| compound | space group | case | expt. | method | theoretical band gap [eV] |
|---|---|---|---|---|---|
| tetragonal BiNbO₄(001) surface | I4₁/a | film thickness 8.4 Å | bulk BiNbO4 (phase not stated): band gap = 2.6 eV | HSE12 | 4.41 |